r2SCAN meta-GGA run on hafnium tantalum carbide HfTa2C3 (space group Immm, no. 71) finished: magnetic moment per atom = 0.0 μB per atom
r2SCAN+rVV10 run on lanthanum bismuth iodide La2BiI2 (space group R-3m, no. 166) finished: magnetic moment per atom = 0.0 μB per atom
r2SCAN+rVV10 run on InTeBr (space group P2_1/c, no. 14) finished: D_calc = 5.14 g/cm^3, energy relative to competing phases = -10 meV/atom, cohesion energy = 2.90 eV per atom
r2SCAN meta-GGA run on scandium nickel ruthenium phosphide ScNi3Ru3P4 (space group P-6m2, no. 187) finished: magnetic moment per atom = 0.0 μB per atom
r2SCAN meta-GGA run on calcium thorium germanide CaThGe3 (space group Pmmn, no. 59) finished: D_calc = 6.84 g/cm^3, energy relative to competing phases = 28 meV/atom, cohesion energy = 4.61 eV per atom, N(EF) = 0.32 per eV per atom
r2SCAN meta-GGA run on praseodymium rhodium germanide PrRhGe3 (space group I4mm, no. 107) finished: D_calc = 7.83 g/cm^3, energy relative to competing phases = -21 meV/atom, N(EF) = 0.31 per eV per atom
r2SCAN meta-GGA run on sodium nickel arsenide NaNi2As2 (space group C2/m, no. 12), (001) surface plane, alternative termination, non-spin-polarized finished: surface energy γ = 0.5 J/m2
r2SCAN meta-GGA run on rhodium aluminum silicide Rh2AlSi (space group P4/mmm, no. 123) finished: D_calc = 8.27 g/cm^3, energy relative to competing phases = 125 meV/atom, cohesion energy = 5.67 eV per atom, N(EF) = 0.31 per eV per atom